r²SCAN predicts that an O atom (bonded to 1 In and 3 Zn; 2.91 Å from the defect) at interstitial H (charge -1; as H on metal; nearest metals Zn at 1.6 Å, Ga at 1.9 Å, Zn at 2.7 Å, Zn at 3.0 Å and Zn at 3.6 Å) in non-crystalline InGaZnO4 (remark: such values missed their lab check; a learned potential made the glass; usually not the lowest form at this charge) has a ¹⁷O quadrupolar coupling constant C_Q of 3.27 MHz and an EFG asymmetry parameter η of 0.47.